Comparing methods with experiment: density

### CsMnO4 (Pnma)
| source | value | notes |
|---|---|---|
| r2SCAN | 3.64 g/cm³ | calculated |
| r2SCAN+U | 3.64 g/cm³ | calculated |
| r2SCAN+rVV10 | 3.84 g/cm³ | calculated |
| lab | 3.597 g/cm³ | orthorhombic |

### La2O2(SO4) (C2/c)
| source | value | notes |
|---|---|---|
| r2SCANh | 5.47 g/cm³ | calculated |
| r2SCAN | 5.44 g/cm³ | calculated |
| r2SCAN+D4 | 5.49 g/cm³ | calculated |
| HSE06 | 5.44 g/cm³ | calculated |
| PBEsol | 5.547 g/cm³ | calculated |
| r2SCAN+rVV10 | 5.51 g/cm³ | calculated |
| PBE0 | 5.45 g/cm³ | calculated |
| PBE | 5.349 g/cm³ | calculated |
| lab | 5.56 g/cm³ | directly measured, not X-ray density |

### FeAl2O4 (Fd-3m)
| source | value | notes |
|---|---|---|
| r2SCAN | 4.29 g/cm³ | calculated |
| PBE | 4.176 g/cm³ | calculated |
| PBEsol | 4.299 g/cm³ | calculated |
| lab | 4.265 g/cm³ | hercynite, spinel, 298 K, X-ray diffraction |
| lab | 4.3 g/cm³ | cubic, 298 K |
| lab | 4.26 g/cm³ | hercynite (spinel) |

### vivianite-type Ni3(PO4)2·8H2O
| source | value | notes |
|---|---|---|
| r2SCAN+U+rVV10 | 2.99 g/cm³ | calculated |
| lab | 2.85 g/cm³ | - |